First-principles data

With r²SCAN on HSE06 geometries, we obtain for a complex of a Be dopant on a B site and a vacancy on the N sublattice in h-boron nitride (at the measured lattice, charge +1, spin 1/2, about Cs symmetry, nucleus: B with 3 N at 1.43 to 1.48 Å, 2.39 Å from the atom with the most spin, mean of 2 alike) (remark: this charge is never the stable one; in a test radical the isotropic part was over 25% off the all-electron value) an isotropic ¹¹B hyperfine coupling a of 12.3 MHz and an axial ¹¹B hyperfine coupling b (A∥ = a + 2b) of 1.77 MHz.